compound & space group & system & functional & remark & result \\
\hline
Ge(100)-(2×1), with one OH and one H on each dimer, and every OH on the same side of the row & - & reaction O-H* + Hf(NMe2)4 → O-Hf(NMe2)3* + HNMe2 (first ligand exchange), 1.28 nm² cell & rev-vdW-DF2//r²SCAN+rVV10 & not checked against measurements & pre-reaction adsorption energy, negative when bound -1.11 eV; energy of the separated products relative to the separated reactants -1.33 eV; pre-desorption reaction energy, from separated reactants to adsorbed products -2.40 eV; E$_{des}$ of the gaseous product 1.07 eV \\
Mo on the Si site at the (110) twin boundary in MnP-type NiSi & - & areal solute density 1/0.68 nm⁻² & RPBE & not checked against measurements; the fracture surfaces are metastable & effect of solute on work of separation, per solute atom, Rice-Wang (positive = cohesion-enhancing, negative = embrittling), without solute rearrangement to other surface sites 0.32 eV \\
a free-standing (010) film of 5 cation layers cut from non-polar orthorhombic (Pbcn) Hf0.5Zr0.5O2 & - & indexed on a 4.9 × 5.7 × 5.2 Å cell, Hf and Zr in alternate planes, bare & r²SCAN+rVV10 & not checked against measurements & layer-resolved ECoN, cation layer 1 from the higher-E$_{vac}$ surface 4.7; layer-resolved ECoN, cation layer 2 from the higher-E$_{vac}$ surface 5.7; layer-resolved ECoN, cation layer 3 from the higher-E$_{vac}$ surface 5.8; layer-resolved ECoN, cation layer 4 from the higher-E$_{vac}$ surface 5.7; layer-resolved ECoN, cation layer 5 from the higher-E$_{vac}$ surface 4.8 \\
gas-phase dissociation Mo(dmae)2 → Mo(dmae) + dmae & - & dmae: 2-dimethylaminoethoxo & B2GP-PLYP-D3(BJ)//ωB97X-D3(BJ) & not checked against measurements; a ground state's spin is unsure & BDE at 0 K 5.40 eV \\
R-stacked 2L-WSe$_{2}$ halfway along the sliding coordinate connecting the AbA BcB and AbA CaC states & - & anions in capital letters, lowest plane first, gate-doped equally from both sides, carrier distribution at 300 K, atoms not allowed to move & rev-vdW-DF2 with spin-orbit coupling & not checked against measurements & electronic free energy with respect to AbA BcB stacking under hole doping of 3×10¹³ cm⁻² 16.41 meV per unit cell; electronic free energy with respect to AbA BcB stacking under hole doping of 1×10¹³ cm⁻² 16.49 meV per unit cell; electronic free energy with respect to AbA BcB stacking under hole doping of 0.3×10¹³ cm⁻² 16.47 meV per unit cell; electronic free energy relative to AbA BcB stacking with no carriers 16.45 meV per unit cell; F$_{el}$ − F$_{el}$(AbA BcB) at 0.3×10¹³ electrons per cm² 16.46 meV per unit cell; F$_{el}$ − F$_{el}$(AbA BcB) at 1×10¹³ electrons per cm² 16.47 meV per unit cell \\
dimolybdenum nitride (Mo$_{2}$N) & I4$_{1}$/amd, no. 141 & - & PBEsol + non-self-consistent spin-orbit coupling on rescaled r²SCAN geometries & not checked against measurements & bulk ballistic conductance per unit area along [100] at room temperature 0.941 ×10¹⁵ S/m² \\
Sc(Me-amd)Cp2 adsorbed on Al/Sc-terminated Al3Sc(111) & - & Me-amd: N,N'-dimethylacetamidinate & rev-vdW-DF2 & - & change in zero-point vibrational energy (ZPVE) upon adsorption 0.04 eV; net charge of the adsorbed species by Bader analysis -0.10 e; work function change upon adsorption at one adsorbate per 2.03 nm² -0.85 eV; highest adsorbate normal-mode frequency (harmonic approximation) 3150 cm^-1 \\
substrate-free Hf$_{0.5}$Zr$_{0.5}$O$_{2}$ film 6 cation layers thick, cut parallel to the (101) plane of the tetragonal P42/nmc crystal & - & indexed on a 3.6 × 3.6 × 5.2 Å cell, Hf and Zr in alternate planes, bare, doped with 2 Y for Hf and 1 O vacancy per 45 Å² cell, dopants in the outermost cation layer & PBEsol on r²SCAN+rVV10 geometries & not checked against measurements; the doped film is only metastable & E$_{sol}$ vs. Y$_{2}$O$_{3}$ (bixbyite, consumed) and HfO$_{2}$ (monoclinic, released) -0.780 eV per Y; change in vacuum-level discontinuity on dopant incorporation (surface near the dopants minus remote surface) -0.15 eV \\
Y5Ru2 & C2/c & r2SCAN structure, axes b < c < a & PBEsol + Boltzmann transport with a constant mean free path & the same calculation in r2SCAN missed its lab check & apparent charge-carrier density from the modulus of the mean Hall constant at 295 K 0.981 ×10²² cm⁻³; Hall mobility per nanometre of carrier mean free path (T = 295 K) 2.00 cm²/(V s) \\
C-doped Si (Fd-3m, 2.3×10²⁰ cm⁻³, 0.463 at.% substitutional C) & - & neutral dopants in a periodic supercell, undoped r2SCAN lattice parameters, without SOC & LAK on r²SCAN geometries & not checked against measurements & electron–dopant scattering potential (rms matrix element × cell volume) for states 0.39 Å⁻¹ apart and 0.00 eV from the band edge 32 eV Å³ \\
amorphous 1:2:1 indium-gallium-zinc oxide & - & Ga atom (bonded to 4 O; 3.94 Å from the defect) at an O vacancy (charge +2; the missing O was bonded to 2 In and 1 Ga; nearest metals Ga at 2.0 Å, In at 2.0 Å, In at 2.9 Å, In at 3.4 Å and Ga at 3.5 Å) & r2SCAN & such values missed their lab check; a learned potential made the glass; includes a lasting rearrangement of the glass & C_Q (e²qQ/h) of ⁷¹Ga 6.8 MHz; quadrupole asymmetry parameter η 0.39 \\
Hf$_{0.5}$Zr$_{0.5}$O$_{2}$ (polar orthorhombic Pca2₁) doped with Zn on 3.12% of the cation sublattice and charge-balanced by vacancies on 1.56% of O sites & - & (001) film, 0% biaxial strain, one Zr$_{16}$Hf$_{15}$ZnO$_{63}$ SQS & PBEsol & not checked against measurements & calculated E$_{gap}$ (counting any defect levels) 3.5 eV \\
gas-phase dissociative ionization e⁻ + AlH(nPr) → Al(nPr) + H⁺ + 2 e⁻ & - & - & ωB97M-V//ωB97X-D3(BJ) & not checked against measurements & thermochemical threshold at 0 K 15.36 eV \\
ZnInGaO4 & R3m & Ge on Zn's site, ordered model, charge +2, no free-carrier scattering, 1e20 defects/cm³, averaged over directions & PBEsol (partly with r²SCAN force constants) + T-matrix and Boltzmann transport & the same calculation in r2SCAN missed its lab check on dopants that give free carriers; the defect's scattering is probably a little low; the real, disordered material conducts heat much less well & 200 K lattice thermal conductivity 32.5 W/mK; 400 K lattice thermal conductivity 14.5 W/mK; 600 K lattice thermal conductivity 9.30 W/mK \\
monoclinic hafnium oxide & P2$_{1}$/c, no. 14 & scandium substitutional on hafnium (Sc$_{\mathrm{Hf}}$), charge state -1, free-carrier scattering neglected, defect concentration 1×10²⁰ cm⁻³, lattice parameters a < b < c & r²SCAN + T-matrix and Boltzmann transport & this method missed its lab check on dopants that give free carriers; the defect's scattering is probably a little low; the host's anharmonic force constants fit less well than usual & lattice contribution to the thermal conductivity parallel to a at room temperature 12.4 W/mK; lattice thermal conductivity along the b axis at room temperature 13.7 W/mK; κ$_{ph}$ (⊥ ab, T = 300 K) 10.5 W/mK \\
elementary step AlH$_{2}$I* → AlH$_{2}$* + I* at the Al/Rh-terminated (110) surface of RhAl & - & - & harmonic transition-state theory on optB88-vdW//rev-vdW-DF2 & the same calculation in rev-vdW-DF2 missed its lab check on barriers; the barrier may be far too high, as the path may not begin at the reactant's lowest pose; the saddle is mainly another motion than the bond's breaking & common logarithm of the rate constant of the back reaction in s⁻¹ per site, at 300 °C and unit coverages 5.8; log10 of the fraction of gas-phase collisions with the surface that lead to reaction at 300 °C 0.0 \\